DFT results

crystal; space group; case; method; median optical transition energy E_med [eV]
N; Immm; at 3 GPa; rev-vdW-DF2; 10.24